Compound	Symmetry	System	Method	P-Mn bond distance at the defect site [Å]
wurtzite gallium nitride	P6$_{3}$mc	P-on-N substitution adjacent to a Mn-on-Ga substitution (PN–MnGa), charge +2, C3v symmetry	HSE06 at r2SCAN's lattice	2.164